Simulation summary

compound & space group & case & method & remark & result \\
\hline
La4BrCl3 & R-3m & - & r2SCAN+rVV10 & - & net spin moment 0.00 μB per atom \\
Ba$_7$Cr(O$_2$)$_8$ & Cm, monoclinic & (11$\bar{1}$) facet & DFT (r2SCAN) & may be polar & E$_{surf}$ 0.39 J/m² \\
Ba$_4$Al$_5$ & P6$_3$/mmc, hexagonal & - & DFT (r2SCAN) & the magnetic order is undecided & highest magnetic moment on any atom 0.06 μB; spontaneous magnetization 0.03 T; absolute spin polarisation at the Fermi level 25 % \\
Zn15Ge16SbP32 & I-4 & - & DFT (r2SCAN) & - & density 4.17 g/cc; E$_{hull}$ (compound itself excluded from the hull) 47 meV/atom; cohesive energy per atom 3.27 eV/atom; total density of states (TDOS) at E$_F$ 0.15 per eV per atom \\